SrLa₂ThN₄ in Fmm2 | r2SCAN meta-GGA | dNN(Th–N) 2.41 Å | dNN(La–N) 2.55 Å | dNN(Sr–N) 2.61 Å
Ba3Cu in P4/mmm | r2SCAN meta-GGA | dNN(Ba–Cu) 3.42 Å | shortest Ba–Ba distance 3.69 Å